Calculated properties

Compound; System; Functional; Remark; Log10 of the uptake rate on TiN(100) over that on Si3N4 (150 °C); Log10 of the uptake rate on TiN(100) over that on Si3N4 (250 °C); Log10 of the uptake rate on TiN(100) over that on Si3N4 (350 °C)
pristine TiN(100) compared to amorphous Si3N4 bearing NH2 (4.3 nm⁻²) and NH (4.3 nm⁻²); "initial uptake of tricarbonyl(trimethylenemethane)ruthenium after the inhibitor hexafluoroacetylacetone (enol) (100 Pa; a full layer wherever it stays), precursor at 10 Pa"; transition-state theory on rev-vdW-DF2//r2SCAN+rVV10 (no better than guessing on published processes); "this method missed its lab check on sticking probabilities; first steps on ideal surfaces, not a film's selectivity; one patch of a glass that a learned potential made; the slab has a lower form; this approach missed its lab check on selectivity; uptake on Si3N4 may be too low; uptake on TiN(100) may be too low"; -25.1; -20.7; -17.7